Calculated properties

With HSE06 ΔSCF on r²SCAN+rVV10 geometries, we obtain for an N atom (bonded to 2 C and Si, and to Ga of the surface) of intact adsorbed SiH(NMe2)3 on pristine GaAs (110) facet (coverage 0.74 per nm²) (remark: not checked against measurements) a chemical shift ΔEb of the N 1s core level relative to N with 2 C and one Si as bonded neighbours in an isolated HSi(NMe2)3 molecule of 0.61 eV.
With r²SCAN on r²SCAN+rVV10 geometries, we obtain for one Ar atom in a-Na2Si2O5 (at one cell's bottleneck, in a ring of 2 Na, 4 Si and 6 O atoms, centred 2.13 Å from the nearest atom of the undisturbed glass, closest contact Ar to Na 2.53 Å) (remark: not checked against measurements; a learned potential made the glass; bonds of the glass change) a permeation barrier (highest point on the lowest-barrier path through the glass, relative to the free gas) of 1.90 eV and a diffusion barrier (highest point on the lowest-barrier path through the glass, relative to the lowest-energy site) of 1.39 eV.
With HSE06, we obtain for Cr on Zn's site in wurtzite ZnO [P63mc] (in its lowest form at each charge) (remark: not checked against measurements) a (+2/+1) charge transition level above the VBM at -1.5% hydrostatic volume change of 1.434 eV, a (+2/+1) charge transition level above the VBM at +1.5% hydrostatic volume change of 1.536 eV, a CTL (+2/+1) referenced to the valence band edge, -2% in-plane biaxial strain on (001) of 1.448 eV, a CTL (+2/+1) referenced to the valence band edge, +2% in-plane biaxial strain on (001) of 1.531 eV, an ε(+2/+1) − E_VBM for the lowest-energy orientation under [100] uniaxial stress at -1% strain of 1.444 eV and an ε(+2/+1) − E_VBM for the lowest-energy orientation under [100] uniaxial stress at +1% strain of 1.447 eV.
With r2SCAN, we obtain for a regular Si-Si bond with added NH near the interface of Si4O5N2 on Si(001) (0.1 Å into the amorphous Si4O5N2 from interface 2) (remark: one site in one model; one charge is only metastable; a lower structure may be missing; the same calculation in HSE06 missed its lab check) an E(+2/+1) − EV, with EV of Si of -0.07 eV.
With r2SCAN, we obtain for interstitial C in Nb2N [P-31m] (another low site, C takes a site of N and pushes that atom out, C next to 6 Nb, host N displaced off the lattice sites, 0.03 Å from the nearest ideal N site) (remark: rough, from a coarse k-mesh) an Ω_rel of 4.3 Å^3.
Calculations on an N atom (in NH; bonded to H, and to 3 Al of the surface) of the adsorbed product of the step NH2* → NH* + H* (earlier: NH2 is adsorbed alone) on bare Al(111) slab (coverage 0.91 per nm²) with r²SCAN on r²SCAN+rVV10 geometries (remark: the product may have lower forms) yield a ground-state partial charge on N from Bader analysis of -2.11 e, a Bader atomic charge q(N) in the core-hole final state, hole charge counted of -1.69 e and an adsorbate Bader electron gain in the core-hole state (overstates charge transfer) of 0.37.
Calculations on the aqueous conversion of [Sn(HPO4)(OH)3(H2O)2]⁻ (octahedral, singlet, ligand bound by 1 phosphoryl O, protonated at phosphoryl O) to [Sn(H2PO4)(OH)4(H2O)]⁻ (octahedral, singlet, ligand bound by 1 phosphoryl O, protonated at phosphoryl O ×2) (balanced by liquid water; ligand, in any protonation state: phosphate) with LC-ωPBE-D3(BJ)/SMD//B3LYP-D4 with no outer waters (remark: not checked against measurements) yield a standard-state Gibbs free energy change (25 °C) of -0.2 kJ mol⁻¹.
Calculations on the aqueous cleavage of the Sn-O bond of Sn(OH)-OSnOH (a cluster model of SnO) by OH⁻ (3 further explicit waters, etchant at 1 mol/L, hydrolysis) with r²SCAN-D4/SMD//B3LYP-D4 (remark: this method missed its lab check; rough, as its top isn't a saddle; the metal has fewer neighbors than in many solids, so may react far more easily than its film; the metal may hold too few waters; ωB97M-V's barriers on metals are below measured ones; forms with a further bridge, which can be much lower, were left out) yield a ΔG‡(25 °C, largest rise from reactants or any earlier minimum) of 29.8 kJ mol⁻¹ and a base-10 logarithm of the per-bond Eyring rate in s⁻¹ at 25 °C and an etchant concentration of 1 mol L⁻¹ of 7.6.
Calculations on dissolved Au in NiSi2 [Fm-3m] (rich limits set by the pure elements or spontaneous vacancies, ignoring other compounds) with RPBE on r²SCAN geometries (remark: not checked against measurements) yield an equilibrium interstitial diffusion activation energy Q in the Ni-rich limit, measured from its lowest-energy site of 5.03 eV and an equilibrium interstitial diffusion activation energy Q in the Si-rich limit, measured from its lowest-energy site of 4.56 eV.
With transition-state theory on r²SCAN+rVV10, we obtain for the reaction H2O → OH* + H* (dissociative adsorption) on clean (110) surface of Cu (1.08 nm² cell) (remark: this method missed its lab check on barriers) a log10 r (r in s⁻¹ per free site), from the gas phase at 1 Torr and 100 °C of 2.9, a log10 r (r in s⁻¹ per free site), from the gas phase at 1 Torr and 200 °C of 2.8, a log10 r (r in s⁻¹ per free site), from the gas phase at 1 Torr and 300 °C of 2.8, a log10 r (r in s⁻¹ per free site), from the gas phase at 1 Torr and 400 °C of 2.8, a common logarithm of the rate constant in s⁻¹ for the adsorbed reactant to cross the barrier at 100 °C of 4.9 and a common logarithm of the rate constant in s⁻¹ for the adsorbed reactant to cross the barrier at 200 °C of 6.4.
With HSE06-D3(BJ)//r²SCAN+rVV10, we obtain for the reaction NiCl2* + PMe3(g) → NiCl2(PMe3)* at a top Ni atom (originally bonded to 5 O) on clean NiO(100) slab (1.38 nm² cell) (remark: not checked against measurements) a ΔE_uptake of the ligand of -1.58 eV.
Calculations on a Ga atom (neighbours O at 1.82, 1.86, 1.87 and 1.94 Å; nearest metal Ga at 2.99 Å; 4.05 Å from the defect) at an O vacancy holding one H (charge 0; as H on metal; the missing O was bonded to 3 Ga; nearest metals Ga at 2.1 Å, Ga at 2.3 Å, Ga at 2.5 Å, Ga at 3.2 Å and In at 3.4 Å) in a-InGaO (In:Ga = 1:5) with LAK on r²SCAN geometries (remark: not checked against measurements; a learned potential made the glass; the isotropic part lacks core polarization; this form is never the stable one in HSE06) yield a ⁶⁹Ga Fermi-contact hyperfine constant of 215 MHz, a ⁶⁹Ga hyperfine tensor eigenvalue closest to zero of 196 MHz, an intermediate-magnitude ⁶⁹Ga A-tensor principal component of 198 MHz and a ⁶⁹Ga hyperfine tensor eigenvalue of greatest magnitude of 251 MHz.
With r2SCAN, we obtain for an O atom (bonded to 2 In and 1 Zn; 3.44 Å from the defect) at interstitial H (charge +1; as a hydroxyl; nearest metals Zn at 2.5 Å, In at 2.6 Å, In at 2.7 Å, Zn at 2.9 Å and In at 3.1 Å) in amorphous In-Ga-Zn oxide (In:Ga:Zn = 2:1:2) (remark: such values missed their lab check; a learned potential made the glass) a C_Q (e²qQ/h) of ¹⁷O of -3.58 MHz and an electric field gradient asymmetry parameter of 0.62.
With LC-ωPBE-D3(BJ)/SMD//B3LYP-D4, we obtain for the ring opening of Si(OH)2O(SiH2O) (a cluster model for strained SiO2) by H3PO4 in water at the Si–O bond of Si(OH)2-O (3 further explicit waters, etchant at 1 mol/L, associative path) (remark: this method missed its lab check; no saddle was found, so a constrained structure stands in for it) a free energy of the second transition state (Si–O bond breaking and 3 hydrogen transfers) with respect to the isolated reactants at 25 °C of 8.2 kJ mol⁻¹.
With rev-vdW-DF2, we obtain for the surface reaction SiH3SiH2SiH2* → SiH3SiH2* + SiH2* on the Si termination of HfSi(210) indexed with b < c < a (remark: the saddle has no imaginary mode on a rigid slab) a d(Si–Si) at the saddle point for the bond being cleaved of 3.25 Å, a net charge on the adsorbate at the saddle point (Bader partitioning) of -1.28 e and a ΔE_ZPE‡ for the forward reaction of -0.05 eV.
Calculations on a C atom (in C2H5Zn; bonded to 3 H and C) of the adsorbed product of the step O-H* + ZnEt2 → O-ZnEt* + C2H6 on OH-terminated m-HfO2(001) (7.6 bridging OH nm⁻²) (coverage 0.95 per nm²) with HSE06 ΔSCF on r²SCAN+rVV10 geometries (remark: not checked against measurements; the product may have lower forms) yield a C 1s core-level shift (CLS) relative to C bonded to 3 H and C in gas-phase ZnEt2 of -1.00 eV.
Calculations on the removal of one surface atom as ZrF4(g) on initially clean ZrN(100) after adsorption of 9.5 F atoms per nm² (0.84 nm² cell) with r²SCAN+rVV10 (remark: not checked against measurements; a rebuilt layer, which a real surface needn't reach; an upper bound; its electronic state is in doubt) yield a minimum removal energy over the sites sampled, any ligands coming from the surface of 4.21 eV.
With PBEsol on r²SCAN geometries, we obtain for one impact of a neutral 5 eV O atom on adsorbate-free W(110) (incident along the normal, on a line that passes 0.87 Å from W at the top and 0.84 Å from W 2.1 Å below the top, slab at 0 K, at the moment of the greatest force on the projectile) (remark: not checked against measurements; one trajectory, not a mean) a potential energy change ΔE_pot from the resting slab and far-off projectile of 0.47 eV.
With r2SCAN, we obtain for Zn on Al's site next to a vacancy of Al in wurtzite AlN [P63mc] (net spin 3 μB at charge +1 and 2 μB at charge 0) (remark: the same atoms are lower as another defect; the spin is unsure; may be a broken-symmetry spin state; such energies were too low in their lab check) a vertical emission energy for radiative electron capture at charge state +1 of 4.31 eV and a vertical absorption energy for exciting a valence band electron to the defect at charge +1 of 0.60 eV.
Calculations on the band of the rock of NH2 bonded to Si (one mode per cell) at the reacting site before the step N-HfCl2(NH2)* + NH3 → N-HfCl(NH2)2* + HCl (earlier: HfCl4 binds at N-H and loses Cl as HCl, then NH3 replaces the grafted group's Cl with NH2, releasing HCl) on β-Si3N4(0001) surface terminated with 6.0 NH2 and 6.0 NH per nm² (1.5 nm² cell) with PBEsol (remark: such values missed their lab check in r2SCAN+rVV10; less sure, as it couples to atoms that were held) yield a harm. freq. of 891 cm^-1.
With r²SCAN on HSE06 geometries, we obtain for a pair made of Zn incorporated on the Ga sublattice and Zn incorporated on the Ga sublattice in beta-Ga2O3 [C2/m] (charge -1, spin 1/2, on the Ga site with 4 O at a mean 1.84 Å and the Ga site with 4 O at a mean 1.84 Å, about Cs symmetry, nucleus: Ga with 4 O at 1.83 to 1.87 Å, 3.55 Å from the atom with the most spin, mean of 2 alike) (remark: the isotropic part lacks core polarization; in a test radical the isotropic part was over 25% off the all-electron value) a ⁶⁹Ga isotropic hyperfine coupling of -5.07 MHz and a dipolar hyperfine coupling T(⁶⁹Ga) (A∥ = A_iso + 2T) of 0.50 MHz.
Calculations on MoI4 adsorbed on Si-terminated tetragonal MoSi2(112) precovered with 8.1 Cl per nm² (1.24 nm² cell) with rev-vdW-DF2 (remark: the surface itself rearranges; it may split as it lands; the layer has a lower arrangement that the search missed; may include a further rebuilding of the surface) yield a d_Mo–I of the adsorbed species of 2.57 Å.
Calculations on an isolated [100] nanowire with a diameter of 0.75 nm, made of Al3 Ru2 [I4/mmm] (10 atoms per repeat, as Al6Ru4, 300 K, current along the wire) with PBEsol + non-self-consistent spin-orbit coupling on rescaled r²SCAN geometries (remark: not checked against measurements; functionals differ widely on its moments; run without spin, though it may be magnetic) yield a ballistic conductance G with a rigid -0.2 eV shift of the Fermi level of 5.01 G₀, a ballistic conductance G with a rigid -0.1 eV shift of the Fermi level of 4.97 G₀, a ballistic conductance G with a rigid +0.1 eV shift of the Fermi level of 6.04 G₀ and a ballistic conductance G with a rigid +0.2 eV shift of the Fermi level of 5.89 G₀.
Calculations on Si–N bond cleavage in Si(NH2)(OH)2-NHSiH3 (a silicon nitride cluster model) by HF2⁻ with NH4⁺ in aqueous solution (3 further explicit waters, etchant at 1 mol/L, its parts already together, associative path) with ωB97M-V/SMD//B3LYP-D4 (remark: this method missed its lab check) yield an E_elec(RC) rel. to isolated reactants of -73.6 kJ mol⁻¹, an electronic energy of transition state 1 (silicon–fluorine bond formation) referenced to the infinitely separated reactants of -46.7 kJ mol⁻¹, a ΔEel (separated reactants → INT1 adduct) of -114.1 kJ mol⁻¹, a ΔE(TS2, H transfer) relative to separated reactants of -54.6 kJ mol⁻¹, a ΔEel(separated reactants → adduct IM2) of -85.0 kJ mol⁻¹ and an electronic energy of the hydrogen-transfer transition state (TS3) referenced to the infinitely separated reactants of -62.6 kJ mol⁻¹.
With r²SCAN+rVV10, we obtain for an isolated Pt adatom on Ag(111) under 1.5% biaxial compressive strain a shortest distance to an Ag atom at the most stable adsorption site of 2.60 Å, an elevation above the unadsorbed surface's outermost atom at the energetically lowest site of 1.93 Å, a Bader charge q in the most favorable site of -0.42 e and an absolute value of the Hirshfeld-projected spin moment on the adatom, most stable site of 0.00 Bohr magnetons.
With r2SCAN, we obtain for a Zn atom (bonded to 4 O; 2.36 Å from the defect) at interstitial H (charge -1; as a hydroxyl; nearest metals Zn at 2.4 Å, In at 2.7 Å, In at 3.1 Å, Ga at 3.1 Å and Ga at 3.2 Å) in a-InGaZnO (In:Ga:Zn = 4:1:1) (remark: such values missed their lab check; a learned potential made the glass; it may ionize in a larger cell; metals trap two of the electrons, and in HSE06 such forms are almost never as stable as charge +1; includes a lasting rearrangement of the glass; the sign means little, as η is near 1) a ⁶⁷Zn NQCC (C_Q) of 9.6 MHz and an electric field gradient asymmetry parameter of 0.97.
With ωB97M-V/C-PCM//B3LYP-D4, we obtain for the aqueous cleavage of the Si-O bond of Si(OH)3-OAs(OH)2 (a cluster model of arsenic-doped oxide) by H2PO4⁻ (3 further explicit waters, etchant at 1 mol/L, associative path) (remark: this method missed its lab check) a ΔGRC relative to isolated reactants (T = 25 °C) of -6.7 kJ mol⁻¹, a ΔG‡(TS1) vs. separated reactants (Si–O formation, 25 °C) of 30.3 kJ mol⁻¹, a Gibbs free energy of the intermediate (adduct) relative to the separated reactants at 25 °C of 11.1 kJ mol⁻¹, a free energy of the second transition state (Si–O bond breaking and hydrogen transfer) with respect to the isolated reactants at 25 °C of 48.5 kJ mol⁻¹ and a relative free energy of the product complex (PC) at 25 °C, with the sum of the isolated reactants set to zero of -4.7 kJ mol⁻¹.
Calculations on wurtzite-structure AlN containing 4.17 at.% strontium and 4.17 at.% zirconium relative to total cations (stress-free, one quasi-random Al44Sr2Zr2N48 cell, uniform polarization reversal through the layered hexagonal structure) with LDA (remark: the same calculation in r2SCAN+rVV10 missed its lab check; real films switch at far lower fields) yield an intrinsic coercive field for forward switching, from the steepest slope of the energy path of 25.7 MV/cm and a backward-switching intrinsic Ec, from the steepest gradient of the energy–polarization path of 25.3 MV/cm.
With r²SCAN with HSE06 band edges, we obtain for Ge incorporated on the Al sublattice in Al3 In1 P4 [P-43m] (an ordered alloy, in the growth that favours it most, with chemical potentials relative to the elements of 0 eV for Ge and -1.45 eV for Al) (remark: not checked against measurements) a formation energy at the VBM for charge state +1 of -1.06 eV, a formation energy at the VBM for charge state -1 of 3.39 eV and a defect formation energy at mid-gap of 0.14 eV.
With rev-vdW-DF2, we obtain for Co(CO)3(NO) adsorbed on I-precovered (5.4 nm⁻²) Si-terminated CoSi2(111) (1.12 nm² cell) (remark: this method missed its lab check on clean surfaces) a ΔE_ads (negative for stable adsorption) of -0.30 eV and a change in adsorption energy relative to the clean surface (positive = weaker binding) of 0.09 eV.
With HSE06-D3(BJ)//r²SCAN+rVV10, we obtain for the reaction Ga-O-H* + LaCp3 → Ga-O-La(C5H5)2* + CpH (next cycle's ligand exchange; following O-H* + GaMe3 → O-GaMe2* + CH4 and then O-GaMe2* + H2O → O-GaMe(OH)* + CH4 and then O-GaMe(OH)* + H2O → O-Ga(OH)2* + CH4; the grafted Ga is bonded to one O and one OH of the surface) on α-cristobalite SiO2(101) with 4.9 single silanols per nm² (1.63 nm² cell) (remark: the reference surface relaxed to a lower form; the starting fragment isn't quite the equation's) a computed electronic gap of the thin slab model with its surface states prior to the reaction step of 7.14 eV, a highest occupied orbital energy E_HOMO of the unreacted slab (vacuum level at zero) of -8.66 eV, a slab LUMO energy relative to vacuum before the reaction step of -1.51 eV, a computed HOMO–LUMO gap of the thin slab at the TS (including surface states) of 4.10 eV, a computed HOMO–LUMO gap of the thin slab after reaction (including surface states, any gaseous by-product removed) of 4.50 eV and an E_HOMO (slab, vs. vacuum, after reaction, any gas product removed) of -6.16 eV.
With r²SCAN-D4//ωB97X-D3(BJ), we obtain for the gas-phase protolysis Ti(N(CH3)2)3Cp + CH3OH → Ti(N(CH3)2)2(CH3O)Cp + HN(CH3)2 (remark: the same calculation in ωB97M-V missed its lab check on transition metals' reaction enthalpies) a H(products) − H(reactants) at 298 K of -71.5 kJ mol⁻¹.